AlAuTa2 (P4/mmm) by PBEsol → density of states within about 0.2 eV of the Fermi energy 0.534 states/eV per atom, mean carrier speed at the Fermi energy 4.192 10⁵ m/s, Hill shear modulus 78.37 GPa, Young's modulus (Voigt–Reuss–Hill average) 206.8 GPa, c11 340.8 GPa, c12 90.87 GPa
ScZrGa4 (Imm2) by HSE06 → density of states within about 0.2 eV of the Fermi energy 0.301 states/eV per atom
ZnAgAu2 (R-3m) by HSE06 → density of states within about 0.2 eV of the Fermi energy 0.252 states/eV per atom, mean carrier speed at the Fermi energy 11.91 10⁵ m/s
NiPt4 (I4/m), (110) slab, 8.6 Å film by r2SCAN → density of states within about 0.2 eV of the Fermi energy 1.378 states/eV per atom, spin polarization near EF -23.01 %, maximum site-projected spin moment 1.043 μ_B
Pd13Rh2 (P-1), (100) slab, 9.0 Å film by HSE06 → density of states within about 0.2 eV of the Fermi energy 0.508 states/eV per atom, spin polarization near EF -65.64 %, maximum site-projected spin moment 1.712 μ_B
NbV2W3Mo6 (Cmmm), (010) surface, 14.0 Å film by PBEsol → density of states within about 0.2 eV of the Fermi energy 0.845 states/eV per atom
Al4Ni5Zr (P4/mmm) by r2SCAN → density of states within about 0.2 eV of the Fermi energy 0.585 states/eV per atom
Au4Ti (I4/m), (100) slab, 6.5 Å film by LDA → density of states within about 0.2 eV of the Fermi energy 0.746 states/eV per atom
AgCuAu2Sn2 (Immm), (001) surface, 13.5 Å film by PBEsol (remark: doubtful) → density of states within about 0.2 eV of the Fermi energy 0.375 states/eV per atom
CoTi4Zr (P4/mmm), (110) slab, 6.3 Å film by HSE06 → density of states within about 0.2 eV of the Fermi energy 0.567 states/eV per atom, spin polarization near EF 17.36 %, maximum site-projected spin moment 1.655 μ_B
PtVHf2 (P4/mmm) by vdW-DF2 → density of states within about 0.2 eV of the Fermi energy 0.998 states/eV per atom, mean carrier speed at the Fermi energy 3.597 10⁵ m/s
Hf2S (P-3m1), (11-20) slab, 5.1 Å film by HISS+SOC → density of states within about 0.2 eV of the Fermi energy 0.699 states/eV per atom